First-principles data

Task: estimate the r²SCAN result for the neutral point defect Vac_Cu in ZnCu2SiSe4 (No. 121).
Answer: vacancy-induced Δμ_tot 0.00 μ_B

Q: What does r²SCAN give for TiHfN2 (No. 123)?
A: The calculated E_g is 0.0 eV.